β-TiBa₂O₄, Cr_Ti / HSE (remark: further charges may be stable) / (1-/2-) CTL above the VBM 4.98 eV / (1-/2-) CTL below the CBM 0.78 eV / (2-/4-) CTL above the VBM 5.56 eV / (2-/4-) CTL below the CBM 0.21 eV
TiSrO₃ [Imma], Cl_O, 8g site at (0.25, 0.51, 0.25) / HSE (remark: By its imaginary polar vibration the perfect crystal would distort at 0 K, and these numbers are for the undistorted form) / (1+/0) CTL above the VBM 3.38 eV / (1+/0) CTL below the CBM 0.00 eV
CaZn3O4 [Cm], Zn on Ca's site, in the growth that favours it most / r2SCAN with HSE06 band edges (remark: Its formation energy is below zero at every Fermi level, so either the crystal takes up this defect in bulk, or a competing phase that would limit it isn't listed) / formation energy (E_F = E_g/2) -1.00 eV
MgVRhIr [P4mm], (100) surface, ending in half a plane of RhIr over MgV / r²SCAN / mean tensile surface stress (τ_11 + τ_22)/2 1.3 N/m
BaCu2SnS4 [P3121], F on S's site, site 6c at 0.06 0.56 0.05, in the growth that favours it most / r2SCAN with HSE06 band edges / formation energy in the +1 charge state with the Fermi level at the valence band maximum 0.88 eV / formation energy in the 0 charge state with the Fermi level at the valence band maximum 2.08 eV / formation energy in the -1 charge state with the Fermi level at the valence band maximum 2.64 eV
GaSb, Er_Ga, in the growth environment that most promotes this defect / r2SCAN+rVV10 with HSE06 band edges / formation energy in the +2 charge state with the Fermi level at the valence band maximum 2.75 eV / formation energy in the 0 charge state with the Fermi level at the valence band maximum 2.22 eV / formation energy in the -1 charge state with the Fermi level at the valence band maximum 3.29 eV / formation energy in the -2 charge state with the Fermi level at the valence band maximum 4.50 eV
Zr₃O₃N₂ [Cmcm], V_Zr, 4c site at fractional coordinates (0, 0.19, 0.25), growth optimized for forming this defect / r2SCAN with HSE06 band edges / formation energy in the +2 charge state with the Fermi level at the valence band maximum 3.06 eV / formation energy in the +1 charge state with the Fermi level at the valence band maximum 4.72 eV / formation energy in the 0 charge state with the Fermi level at the valence band maximum 6.64 eV / formation energy in the -1 charge state with the Fermi level at the valence band maximum 9.20 eV / formation energy in the -3 charge state with the Fermi level at the valence band maximum 14.10 eV / formation energy in the -4 charge state with the Fermi level at the valence band maximum 15.69 eV
HgCuAgGeS₄ [I4̄], F_S / r2SCAN with HSE06 band edges / (1+/0) CTL above the VBM 1.03 eV / (1+/0) CTL below the CBM 0.01 eV